Within r²SCAN+D4, La2AsI2 (space group No. 164) is found to have a D_calc of 5.45 g/cm³, an energy relative to the most stable decomposition products of -37 meV atom⁻¹ and a N(EF) of 0.37 per eV per atom.